r²SCAN on r²SCAN+rVV10 geometries predicts that a surface N atom (bonded to H and Si, and to Hf of the adsorbate; accepting an H bond from N; 0.1 Å above the adsorbate-free surface's top heavy atom) beside the adsorbed product of the step N-H* + Hf(NEt2)4 → N-Hf(NEt2)3* + HNEt2 on Si3N4(0001) (β phase, NH2: 6.0 nm⁻², NH: 6.0 nm⁻²) (at a coverage of 0.67/nm²) (remark: the product may have lower forms) has an atoms-in-molecules (AIM) charge on N in the ground state of -1.80 e and a Bader atomic charge q(N) in the core-hole final state, hole charge counted of -1.48 e.